PBE0-D3(BJ)//ωB97X-D3(BJ) run on gas-phase dissociative ionization e⁻ + AlMe(OH) → AlMe + OH⁺ + 2 e⁻ (remark: not checked against measurements) finished: thermochemical reaction threshold ΔE(0 K) = 16.93 eV
r²SCAN-D4//ωB97X-D3(BJ) run on gas-phase dissociative ionization e⁻ + ZrCl4(SMe2) → ZrCl3(SMe2) + Cl⁺ + 2 e⁻ (remark: not checked against measurements) finished: thermochemical reaction threshold ΔE(0 K) = 17.77 eV